TiPtSiP in P4/nmm (on the lattice of ZrPtSiP) was studied in DFT-PBEsol, where its theoretical VBM–CBM gap equals 0.0 eV.
CoNi2Fe2 in No. 160 was studied in AM05, where its N(E) within ~0.2 eV of EF equals 1.128 states/eV per atom, its spin polarisation near the Fermi level equals -60.57 % and its largest local spin magnetic moment μ_spin equals 2.434 Bohr magnetons.
Within DFT-PBEsol, NiSb3 in Im-3 is found to have a N(E) within ~0.4 eV of EF of 0.493 states/eV per atom.
Within DFT-PBEsol, K2ZrMoO6 in No. 123 (external pressure of 2 GPa) is found to have a volume of 13 Å³ per atom.
Within PET-OMat-S (machine-learned potential), Ti3Se2O4 in No. 5 ((001)-plane biaxial strain: +3%) is found to have an E_strain of 5.291 meV/atom and a mean in-plane normal stress in the tension-positive convention of 1.083 GPa.
Within HSE06@PBE, Ba3O2Se in I4/mmm is found to have a theoretical Eg^dir of 2.730 eV.
Within DFT-PBE, ordered AlSe0.5S0.5 in No. 31 is found to have a harmonic mean of the directional hole effective masses of 0.871 m_0.
Within mBJ, Lu2ScAlO6 in I4/m is found to have an electron effective mass of 0.98 m_0.
Within PET-OMat-S (machine-learned potential), NiAs2 in C2/c is found to have a formation energy from the elements of -0.1 eV atom⁻¹.
Within DFT-r2SCAN, SnWO5 in No. 107 is found to have a theoretical VBM–CBM gap of 2.7 eV.
Within DFT-PBE, wurtzite Si0.5Ge0.5 (-1.2% [0001] uniaxial strain) is found to have a volume of 22 Å³ per atom.
KCoSi3O8 in No. 2 was studied in PBE+U, where its a equals 7.464 Å, its cell length b equals 7.674 Å and its unit cell dimension c equals 8.229 Å.